DFT results

reaction Mo(CH2CHCH2)Cp(CO)2(g) + 18 H2O(g) → Mo(s) + 10 CO2(g) + 23 H2(g) by r²SCAN+rVV10//rev-vdW-DF2 (remark: this method missed its lab check, putting depositions too far uphill) => ZPE-uncorrected reaction energy (electronic energies only) 9.14 eV, free energy of reaction, ΔG_r, at 200 °C and a partial pressure of 1 bar for each gas -1.86 eV, free energy of reaction, ΔG_r, at 300 °C and a partial pressure of 1 bar for each gas -3.32 eV, free energy of reaction, ΔG_r, at 400 °C and a partial pressure of 1 bar for each gas -4.84 eV
the reaction Ru(MeCp)2(g) + 12 O2(g) → Ru(s) + 12 CO2(g) + 7 H2(g) by rev-vdW-DF2 (remark: this method missed its lab check, putting depositions too far uphill) => ZPE-uncorrected reaction energy (electronic energies only) -47.28 eV, free energy of reaction, ΔG_r, at 200 °C and a partial pressure of 1 bar for each gas -51.32 eV, free energy of reaction, ΔG_r, at 300 °C and a partial pressure of 1 bar for each gas -51.98 eV, free energy of reaction, ΔG_r, at 400 °C and a partial pressure of 1 bar for each gas -52.66 eV